r2SCAN+U run on zinc manganese oxide [I41/a] finished: net spin moment = 0.00 μB/atom
r2SCAN meta-GGA run on Mg3NiAs2 [P-3m1] finished: net spin moment = 0.00 μB/atom
r2SCAN meta-GGA run on SnTaS3 [Pma2] finished: net spin moment = 0.02 μB/atom
r2SCAN meta-GGA run on CaCuSbF [P4/nmm] finished: net spin moment = 0.00 μB/atom
DFT (PBE) run on TiBF [Cmcm] finished: net spin moment = 0.00 μB/atom
r2SCAN meta-GGA run on Li4Cu2S3 [P-1] finished: net spin moment = 0.00 μB/atom
r2SCAN+U run on Rb2FeCrF6 [I4/mmm] finished: net spin moment = 0.00 μB/atom
r2SCAN+rVV10 run on PdSe2Cl6 [C2/c] finished: net spin moment = 0.00 μB/atom